r²SCAN shifted to the HSE06 gap gives Zn₂Ga₂O₅ [R3m] an ordinary index no at 589 nm (E ⊥ c) of 1.96 and a refractive index at 589 nm for light polarized along c of 1.95.
r²SCAN+rVV10 shifted to the HSE06 gap predicts that K₃Tb₂SbTe₆ [C2/m] has an index of refraction at 589 nm for light polarized perpendicular to the ab-plane of 2.90, a refractive index along the a axis at 589 nm of 3.49 and a refractive index nb at 589 nm of 3.49.
r²SCAN+rVV10 shifted to the HSE06 gap predicts that Zr2At3Br3 [P-62m] has an ordinary index no at 589 nm (E ⊥ c) of 2.40 and a refractive index at 589 nm for light polarized along c of 1.06.
r²SCAN+U shifted to the HSE06 gap gives Pb₂NiPuO₈ [Cmmm] a refractive index along the a axis at 589 nm of 2.35, a refractive index nb at 589 nm of 2.26 and a refractive index at 589 nm for light polarized along c of 2.56.
r²SCAN+rVV10 shifted to the HSE06 gap gives Ba₂OTe [P4/nmm] an ordinary index no at 589 nm (E ⊥ c) of 2.37 and a refractive index at 589 nm for light polarized along c of 2.28.
r²SCAN+rVV10 shifted to the HSE06 gap gives ordered Mg₀.₂₅Hg₀.₇₅Te [I4̄2m] an ordinary index no at 589 nm (E ⊥ c) of 3.56 and a refractive index at 589 nm for light polarized along c of 3.52.
r²SCAN shifted to the HSE06 gap predicts that Na₂Ag₂US₄ [C2/m] has a principal refractive index at 589 nm (axis nearly normal to the ab plane) of 2.24, a principal refractive index at 589 nm (6° from a) of 2.48 and a refractive index nb at 589 nm of 2.50.
r²SCAN shifted to the HSE06 gap + SOC gives Bi₂MgTe₄ [R3̄m] an ordinary index no at 589 nm (E ⊥ c) of 4.90 and a refractive index at 589 nm for light polarized along c of 5.77.
r²SCAN+U shifted to the HSE06 gap gives CuCoF₅ [Immm] a refractive index along the a axis at 589 nm of 1.74, a refractive index nb at 589 nm of 1.60 and a refractive index at 589 nm for light polarized along c of 2.36.
r²SCAN+U+rVV10 shifted to the HSE06 gap predicts that MnO2 [R-3m] has an ordinary index no at 589 nm (E ⊥ c) of 2.82 and a refractive index at 589 nm for light polarized along c of 2.23. As measured, MnO2 (phase not stated) has a refractive index of 2.25 (at 589 nm).
r²SCAN+rVV10 shifted to the HSE06 gap predicts that RbAuNpTe₃ [Cmcm] has a refractive index along the a axis at 589 nm of 3.34, a refractive index nb at 589 nm of 2.80 and a refractive index at 589 nm for light polarized along c of 3.14.
r²SCAN+rVV10 shifted to the HSE06 gap predicts that ThPuBr6 [R-3] has an ordinary index no at 589 nm (E ⊥ c) of 1.74 and a refractive index at 589 nm for light polarized along c of 1.95.
r²SCAN+rVV10 shifted to the HSE06 gap gives RhTe₆Cl₃ [R3̄c] an ordinary index no at 589 nm (E ⊥ c) of 4.06 and a refractive index at 589 nm for light polarized along c of 4.43.
r²SCAN shifted to the HSE06 gap predicts that SrGa2B2O7 [Cmcm] has a refractive index along the a axis at 589 nm of 1.73, a refractive index nb at 589 nm of 1.73 and a refractive index at 589 nm for light polarized along c of 1.67.
r²SCAN shifted to the HSE06 gap gives Y6AgSi2S14 [P1] a refractive index at 589 nm for light polarized at 57° to b of 2.63, a refractive index at 589 nm for light polarized at 43° to b of 2.76 and a principal refractive index at 589 nm (axis inclined 39° to c) of 2.74.
r²SCAN shifted to the HSE06 gap gives La₂PdRhO₆ [C2/m] a refractive index along the a axis at 589 nm of 2.67, an index of refraction at 589 nm for light polarized perpendicular to the ab-plane of 3.39 and a refractive index nb at 589 nm of 3.79.